Calculations on a nearest-neighbor $\mathrm{Sr_{Hf}}$–$\mathrm{v_{O}}$ pair in ZrHfO$_{4}$ (space group No. 7) (polar orthorhombic phase, Hf and Zr in alternate (001) planes, charge -1, spin 1/2, on the O site with 2 Hf and 1 Zr at a mean 2.11 Å, about C1 symmetry, nucleus: Sr with 7 O at 2.33 to 2.89 Å, part of the defect, 3.67 Å from the atom with the most spin) with hybrid DFT (HSE06) (remark: the sign means little, as η is near 1) yield a ⁸⁷Sr quadrupolar coupling constant C$_{Q}$ of 69.0 MHz and an EFG asymmetry parameter η of 0.99.

Calculations on a nearest-neighbor $\mathrm{Mg_{Ti}}$–$\mathrm{v_{O}}$ pair in antiferrodistortive TiSrO$_{3}$ (charge +1, spin 1/2, on the O site with 4 Sr and 2 Ti at a mean 2.49 Å, about C1 symmetry, nucleus: Sr with 11 O at 2.60 to 2.84 Å, 2.6 Å from the atom with the most spin) with r2SCAN on HSE06 geometries (remark: this charge is never the stable one; some of the distortion may be the host's own) yield a ⁸⁷Sr quadrupolar coupling constant C$_{Q}$ of -30.0 MHz and a spin-up minus spin-down electron count in the atom's Voronoi cell of -0.004 electrons.